Compound	Symmetry	Theory	Bulk elastic modulus [GPa]
MgPbSnS3	P3m1	DFT-PBEsol	65
Cs2CdAsH	P21/m	DFT-PBEsol	15
Hf4Se7S	#6	HSE06+D3(BJ)	43
Ca10N4SeS3	#1	DFT-PBEsol	63
MnRhCoGe	#216	PET-OMat-S (machine-learned potential)	180
VPt7	#139	PET-OMat-S (machine-learned potential)	238
Na2LiCoH6	#225	SevenNet-l3i5 (machine-learned potential)	60
Hf4PdPtNi2Si4	Pm	MACE-MPA-0 (machine-learned potential)	160